First-principles data

vdW-DF3-opt1 run on cadmium silicon diarsenide (P-4m2), neutral Cd-on-As antisite (CdAs), 32-atom cell, chemical potentials of the pure elements (remark: doubtful: it includes the strain energy of another functional's geometry) finished: defect formation energy = 0.8 eV
DFT-HSE06 run on Sc3Ru2Co (P4/mmm) finished: calculated band gap = 0.0 eV
DFT-r2SCAN run on Ba2SnPb3Te6 (Cm) finished: hole mass (harmonic mean over directions) = 0.337 m_e, energy of mixing from BaPb2Te3 and BaSn2Te3 in the P-3m1 structure = 1.083 meV/atom
DFT-HSE06 run on Mg9Si5 (P63/m), Li substituting for Mg (4-fold site), 1 in 18 finished: density of states within about 0.4 eV of the Fermi level = 0.180 states/eV per atom